Calculated properties

With PBEsol, we obtain for Na2CsP (space group R3m) a lowest optical phonon at the zone centre (negative if imaginary) of 47.06 cm⁻¹.
Calculations on Zn2SnMgTe4 (space group C2/m) with HSE06 yield a lowest optical phonon at the zone centre (negative if imaginary) of 22.23 cm⁻¹.
Calculations on TiV2Mn3 (space group P4/mmm) (on the lattice of TiNb2Mn3) with PBEsol (remark: doubtful) yield a lowest optical phonon at the zone centre (negative if imaginary) of 97.74 cm⁻¹.
With PET-OMat-S (machine-learned potential), we obtain for MgCdSn2P2As2 (space group P1) a lowest optical phonon at the zone centre (negative if imaginary) of 57.45 cm⁻¹.